Simulation summary

1. zinc(II) oxide (ZnO), Na_Zn–Va_O complex, q = 0, S = 1/2, approximate Cs symmetry: r²SCAN on HSE06 geometries (remark: this charge is never the stable one) total sodium spin population 0.08 electrons, total oxygen spin population 0.36 electrons, total zinc spin population 0.55 electrons